Calculated properties

At the r2SCAN+rVV10 with HSE06 band edges level, Gd_Cd in cadmoselite (cadmium selenide) (remark: this method missed its lab check) shows a highest stable charge state of 1 e and a lowest stable charge state of 0.00 e.
According to r2SCAN with HSE06 band edges, N on Si's site in diamond cubic Si in Fd-3m (remark: a further charge may be stable; this method missed its lab check) has a highest stable charge state of 0.00 e and a lowest stable charge state of -1 e.
At the DD-RSH-CAM level, W_As in monoclinic arsenic triselenide (As₂Se₃) in C2/m, no. 12 (4i lattice site, nearest-neighbour shell of 6 Se atoms, mean separation 2.68 Å) (remark: a charge may not be stable; a further charge may be stable; this method missed its lab check) shows a highest stable charge state of 3 e and a lowest stable charge state of -4 e.
According to r2SCAN+rVV10 with HSE06 band edges, Hf on Zn's site in ZnTe in F-43m has a highest stable charge state of 2 e.